First-principles data

compound & case & functional & remark & recoil energy threshold [eV] & recoil threshold in units of the frozen-atom removal energy \\
\hline
initially bare TiN(100), then modified (N replaced by 3 Cl: 2.8 per nm²) & recoil ejection of Cl from the surface, outermost Cl atom with 2 Cl-Ti bonds to the surface, recoil along the outward surface normal, 0.71 nm² cell, 0 K & r2SCAN molecular dynamics & not checked against measurements; the fragment may still share charge with the slab where its flight was stopped & 6.81 & 1.38 \\